Computed values

At the DFT-r2SCAN level, PrZn3WN5 (space group Pna21) shows a density of 6.91 g/cm³ and an energy above competing phases of 54 meV/atom.

At the DFT-r2SCAN level, Hf2TaC (space group C2/m) (spin-unpolarized) shows a volume of 16.9 Å³ per atom.

At the r2SCAN+rVV10 level, SiTeS (space group I212121) shows a shear modulus of 18 GPa and a Young's modulus of 44 GPa.

At the DFT-HSE06 level, LaIrO3 (space group Pnma) shows a calculated least direct gap of 2.34 eV, a density of 10.01 g/cm³ and an energy above competing phases of 27 meV/atom.

At the r2SCAN+U+rVV10 level, CrMoF7 (space group Cmcm) (remark: the magnetic order is undecided) shows a magnetic moment of 0.00 μB per atom.

At the r2SCAN+U level, a hexagonal FeInO3(0001) slab (remark: may be polar) shows a surface energy of 1.52 J/m².

According to DFT-r2SCAN, Fe3Pd (space group Pm-3n) has a bulk modulus of 173 GPa.

At the r2SCAN+U level, CoInO3 (space group R3c) (no spin) shows a density of 7.24 g/cm³.

At the DFT-r2SCAN level, SrScZrN3 (space group P4/nmm) shows a magnetic moment of 0.00 μB per atom.

According to DFT-r2SCAN, CaThNb2O8 (space group C2) has a bulk modulus of 126 GPa.

At the DFT-r2SCAN level, Li2BeC3 (space group Pmma) shows a shear modulus of 95 GPa and a Young's modulus of 229 GPa.

At the DFT-r2SCAN level, CuFe5N4 (space group C2/m) shows a volume of 11.3 Å³ per atom.